{"formula": "ordered La2Se2.5S0.5", "sg": "P-1, No. 2", "xc": "GGA-PBEsol", "lowest zone-center optical phonon frequency (negative if imaginary) [cm⁻¹]": 57.73, "mean high-frequency relative permittivity": 6.740, "long-wavelength refractive index n∞ averaged over polarisation directions": 2.596}
{"formula": "ordered InP0.75As0.25", "sg": "P3m1, No. 156", "case": "+1.6% [0001] uniaxial strain", "xc": "GFN1-xTB (tight binding)", "lowest zone-center optical phonon frequency (negative if imaginary) [cm⁻¹]": 30.84}
{"formula": "nitrogen", "sg": "C222_1, No. 20", "case": "under 1 GPa pressure", "xc": "vdW-DF3-opt1", "lowest zone-center optical phonon frequency (negative if imaginary) [cm⁻¹]": 51.72}
{"formula": "Hf2Al", "sg": "I4/mmm", "xc": "HSE06", "lowest zone-center optical phonon frequency (negative if imaginary) [cm⁻¹]": 132.4}